Within a fit to the RPA's screening (on r2SCAN's bands), CuBS2 (Pna2_1) is found to have an inverse screening length of 1.38 Å⁻¹.